DFT results

Formula, Symmetry, Functional, C33 [GPa], C44 [GPa], Poisson's ratio ν_H in the Hill approximation, Longitudinal wave velocity of the polycrystalline aggregate [km s⁻¹], Transverse wave speed c_T in a polycrystalline solid [km s⁻¹], Debye temperature from elastic constants [K]
Ba2GaAgO4, P4/mmm, r2SCAN meta-GGA, 149.3, 20.13, 0.333, 4.736, 2.370, 311.1
Y2MnPt3Si4, P-4m2, r2SCAN meta-GGA, 243.7, 74.01, 0.316, 5.292, 2.744, 358.0
Pt2Cu3, I4/mmm, HSE06 hybrid DFT, 168.6, 99.82, 0.373, 4.060, 1.825, 259.0
CdCN2, R-3m, r2SCAN meta-GGA, 269.5, 10.32, 0.390, 5.234, 2.219, 315.2